Calculated properties

According to r2SCAN meta-GGA, the lead vanadium oxide PbVO$_{3}$ (P2$_{1}$/m, #11) has a θ$_{D}$ from the mean sound velocity of 306.8 K.
At the GGA-PBEsol level, the zinc hafnium oxide ZnHfO$_{3}$ (R3c, #161) shows a θ$_{D}$ from the mean sound velocity of 451.6 K.
At the r2SCAN meta-GGA level, BaSrPb (P4/nmm) shows a θ$_{D}$ from the mean sound velocity of 143.7 K.
At the r2SCAN meta-GGA level, Ir2Pb (Pnma) (on the lattice of Ir2Sn) shows a θ$_{D}$ from the mean sound velocity of 258.7 K.
According to GGA-PBEsol, the cadmium zirconium sulfide CdZr$_{3}$S (Cmcm, #63) has a θ$_{D}$ from the mean sound velocity of 279.9 K.
According to r2SCAN meta-GGA, BaHSeI (P6$_{3}$mc, #186) has a θ$_{D}$ from the mean sound velocity of 119.6 K.
At the PET-OMat-S (machine-learned potential) level, the Ta-Pd-Au compound TaPd$_{4}$Au$_{3}$ (I4/mmm, #139) shows a θ$_{D}$ from the mean sound velocity of 243.5 K.
At the GGA-PBEsol level, the Ta-W compound Ta$_{3}$W$_{2}$ (C2/m, #12) shows a θ$_{D}$ from the mean sound velocity of 272.1 K. When Ta0.60W0.40 (alloy, A2 (bcc), Im-3m) is measured, the Debye temperature is 291 K (calorimetric, low-temperature limit).
According to HSE06 hybrid DFT, the Ba-Au compound BaAu$_{2}$ (Cmmm, #65) has a θ$_{D}$ from the mean sound velocity of 148.8 K.
According to GGA-PBEsol, γ-manganese dioxide (C2/m, #12) (remark: not the ground state) has a θ$_{D}$ from the mean sound velocity of 642.2 K.
According to HSE06 hybrid DFT, hcp lanthanum has a θ$_{D}$ from the mean sound velocity of 135.5 K. As measured, La (α, P63/mmc) has a Debye temperature of 149 K (from elastic constants, sound velocity).
At the HSE06 hybrid DFT level, TiTaRh5Pt (Pmm2) shows a θ$_{D}$ from the mean sound velocity of 476.8 K.
According to r2SCAN meta-GGA, CaLaPTe (R3m, #160) has a θ$_{D}$ from the mean sound velocity of 285.1 K.
At the HSE06 hybrid DFT level, the Lu-Au-Ag compound LuAuAg (I4mm, #107) shows a θ$_{D}$ from the mean sound velocity of 220.6 K.
According to GGA-PBEsol, Ni3Cu3Ga2 (Pmmm) has a θ$_{D}$ from the mean sound velocity of 426.2 K.
At the r2SCAN meta-GGA level, the barium iridium oxide Ba$_{2}$IrO$_{4}$ (I4/mmm, #139) shows a θ$_{D}$ from the mean sound velocity of 347.5 K.